Simulation summary

| crystal | space group | method | remark | highest Γ-point phonon frequency [cm^-1] |
|---|---|---|---|---|
| vanadium aluminum carbide (V$_2$AlC) | No. 166 | PET-OMat-S (machine-learned potential) | without LO-TO splitting | 695 |